crystal, space group, system, method, remark, ²⁷Al nuclear quadrupole coupling constant (NQCC) [MHz], η_EFG, net unpaired spin inside the atomic Voronoi polyhedron [electrons], s-orbital spin population in the atom's PAW sphere [electrons], site-projected net spin of p character (PAW sphere) [electrons], integrated d spin density inside the atomic PAW sphere [electrons]
wurtzite aluminum nitride, "P63mc, No. 186", "Ca–H complex (Ca_Al–H_i), charge -1, spin 1/2, about Cs symmetry, nucleus: Al with 4 N at 1.82 to 1.91 Å, 3.91 Å from the atom with the most spin, mean of 2 alike", hybrid DFT (HSE06), this charge is never the stable one, -4.21, 0.86, 0.015, 0.004, 0.008, 0.003